Computed values

Compound  Case  Method  Remark  Result
Be-Hf codoped zincblende GaN with 25% and 25% of the cations replaced, respectively  cell and ions relaxed to zero stress, single Ga24Be12Hf12N48 SQS cell  r²SCAN+rVV10  -  cell volume per cation 22.56 Å³
polar orthorhombic (Pca21) HfO2 with Tb on 6.25% of the cation sites and compensating vacancies on 1.56% of the O sites  stress-free, one quasi-random Hf30Tb2O63 cell, lowest unconstrained path found for polarization reversal in 32 formula units  r²SCAN+rVV10  4f levels left out  V‡ per cation site 33.22 Å³; theoretical electronic band gap (at the transition state) 3.94 eV
Zn/Si co-substituted wurtzite GaN with cation-site fractions of 8.33% Zn and 8.33% Si  (0001) layer under equibiaxial strain of +2%, one Ga40Zn4Si4N48 special quasi-random cell, domain-wall-free polarity inversion through the h-BN-like layered structure  r²SCAN+rVV10  -  V‡ per cation site 21.69 Å³; c/a ratio in the transition-state geometry 1.493; theoretical electronic band gap (at the transition state) 1.99 eV
Mg-W co-doped h-BN-like AlN (12.5% Mg, 4.17% W of cation sites), constrained to be planar  cell and ions relaxed to zero stress, single Al40Mg6W2N48 SQS cell  r²SCAN+rVV10  -  cell volume per cation 20.13 Å³; c/a ratio 1.258